With HSE06, we obtain for interstitial C near the interface of SiO2 on the polar faces of 4H-SiC (interface 2, 4H-SiC (000-1) (C face)/amorphous SiO2, d = 4.5 Å into the SiO2, in the +2 charge state bonded to 1 O + 1 Si, in the -2 charge state to 1 O + 2 Si) (remark: one site in one model; includes a wider rearrangement of the stack; its rebonding leaves an atom further out short of a bond; involves a charge that breaks a bond of the interface's own; not converged with the cell's size; this method missed its lab check) an Et − Ev (0/-1), 4H-SiC of 3.07 eV, a thermodynamic charge-transition level ε(0/-1) below the conduction-band minimum of 4H-SiC of 0.06 eV, an Et − Ev (0/-1), a-SiO2 of 5.26 eV and a (0/-1) charge transition level below the CBM of amorphous SiO2 of 2.22 eV.